{"formula": "4H-SiC", "case": "Be_Si–Al_Si center, 4H polytype, charge 0, spin 1/2, on the hexagonal site of Si and the quasi-cubic site of Si, about Cs symmetry, nucleus: C with 1 Be at 1.80 Å and 3 Si at 1.87 to 1.89 Å, 3.16 Å from the atom with the most spin", "xc": "PBEsol on HSE06 geometries", "remark": "the ground state is unsure; a mean over unlike nuclei or directions; may be spin-contaminated", "net spin on the atom (in its Voronoi cell) [electrons]": 0.040}
{"formula": "c-Si", "case": "Ni_i–In_Si center, charge 0, spin 1/2, about Cs symmetry, nucleus: Si with 4 Si at 2.36 Å, 5.89 Å from the atom with the most spin, mean of 2 alike", "xc": "DFT-HSE06", "net spin on the atom (in its Voronoi cell) [electrons]": 0.018, "net s spin on the atom (in its PAW sphere) [electrons]": 0.002, "net p spin on the atom (in its PAW sphere) [electrons]": 0.006, "net d spin on the atom (in its PAW sphere) [electrons]": 0.001}
{"formula": "orthorhombic HfO2", "sg": "Pca2_1", "case": "H_i–F_O center, charge -1, spin 1/2, on the O site with 3 Hf at a mean 2.10 Å, about C1 symmetry, nucleus: Hf with 1 H at 1.98 Å, 6 O at 2.07 to 2.58 Å and 1 F at 2.54 Å, with the most spin", "xc": "PBEsol on HSE06 geometries", "remark": "this charge is never the stable one; the electron may be partly the host's own", "net spin on the atom (in its Voronoi cell) [electrons]": 0.233}
{"formula": "zincblende GaAs", "sg": "F-43m", "case": "Pd_Ga center, charge -1, spin 1, about C3v symmetry, nucleus: As with 4 Ga at 2.44 to 2.45 Å, 6.25 Å from the atom with the most spin, mean of 3 alike", "xc": "PBEsol on HSE06 geometries", "remark": "the ground state is unsure; sensitive to the k-mesh", "net spin on the atom (in its Voronoi cell) [electrons]": 0.016}
{"formula": "bixbyite Y2O3", "case": "Si_Y center, charge 0, spin 1/2, on the Y site with 6 O at a mean 2.28 Å, about C1 symmetry, nucleus: O with 4 Y at 2.21 to 2.30 Å, 4.17 Å from the atom with the most spin", "xc": "r²SCAN on HSE06 geometries", "remark": "this charge is never the stable one", "net spin on the atom (in its Voronoi cell) [electrons]": 0.057}
{"formula": "beta-Si3N4", "sg": "P63/m", "case": "Os on Si's site, charge +1, spin 1/2, about Cs symmetry, nucleus: N with 2 Si at 1.73 to 1.75 Å and 1 Os at 1.88 Å, 1.88 Å from the atom with the most spin, mean of 2 alike", "xc": "r²SCAN on HSE06 geometries", "net spin on the atom (in its Voronoi cell) [electrons]": 0.158}
{"formula": "HfZrO4", "sg": "Pc", "case": "Al on Zr's site next to W on Hf's site, polar orthorhombic phase, Hf and Zr in alternate (001) planes, charge 0, spin 1/2, about C1 symmetry, nucleus: Zr with 7 O at 2.03 to 2.31 Å, 3.45 Å from the atom with the most spin", "xc": "DFT-HSE06", "net spin on the atom (in its Voronoi cell) [electrons]": 0.001, "net s spin on the atom (in its PAW sphere) [electrons]": 0.001}
{"formula": "baddeleyite (ZrO2)", "case": "Ta_Zr–Ga_Zr center, charge -1, spin 1/2, about C1 symmetry, nucleus: Zr with 7 O at 2.06 to 2.33 Å, 3.27 Å from the atom with the most spin", "xc": "r²SCAN on HSE06 geometries", "net spin on the atom (in its Voronoi cell) [electrons]": 0.071}
{"formula": "hexagonal La2O3", "sg": "P-3m1", "case": "Fe_La center, charge 0, spin 5/2, about C3v symmetry, nucleus: La with 7 O at 2.37 to 2.77 Å, 3.93 Å from the atom with the most spin, mean of 6 alike", "xc": "r²SCAN on HSE06 geometries", "net spin on the atom (in its Voronoi cell) [electrons]": 0.006}
{"formula": "2H-AlN", "case": "Pd_Al center, charge +1, spin 1, about C3v symmetry, nucleus: Pd with 4 N at 2.00 to 2.05 Å, part of the defect and with the most spin", "xc": "r²SCAN on HSE06 geometries", "net spin on the atom (in its Voronoi cell) [electrons]": 0.800}